DFT results

1. Zr6RuC in P-1: MACE-MPA-0 (machine-learned potential) formation energy per atom -0.29 eV atom⁻¹
2. In<sub>3</sub>AsSb<sub>2</sub> in P-3m1, no. 164, ordered P3m1 structure with 33% unlike-atom pairs: PBEsol (remark: doubtful: a label or description may not fit the structure that was computed) formation energy per atom -0.01 eV atom⁻¹
3. argentous oxide in R-3m, no. 166: rev-vdW-DF2 formation energy per atom -0.06 eV atom⁻¹ [lab value: Ag2O (Pn-3m): formation enthalpy -31.05 kJ/mol (298.15 K)]
4. MgYAu<sub>2</sub> intermetallic in P6<sub>3</sub>/mmc, no. 194: SOGGA11 formation energy per atom -0.84 eV atom⁻¹
5. HfCr2N in Cm: LDA (remark: doubtful: it includes the strain energy of another functional's geometry) formation energy per atom -0.51 eV atom⁻¹
6. YNi2P2 in Fddd: r2SCAN formation energy per atom -1.01 eV atom⁻¹
7. Mg-Sn-Bi compound MgSnBi2 in P4/mmm, tetragonal: MS-B86bl formation energy per atom -0.04 eV atom⁻¹
8. WMo<sub>2</sub>Co<sub>2</sub> intermetallic in I4mm, no. 107: PET-OMat-S (machine-learned potential) formation energy per atom 0.09 eV atom⁻¹